## hexagonal WO3 (P6/mmm)
r2SCAN meta-GGA results
remark: doubtful: it includes the strain energy of another functional's geometry
ΔE (vs. P4/ncc phase): 38.75 meV atom⁻¹

## tungsten triselenide (Pm-3m)
revTPSS results
remark: doubtful: it includes the strain energy of another functional's geometry
ΔE (vs. P4/ncc phase): 317.2 meV atom⁻¹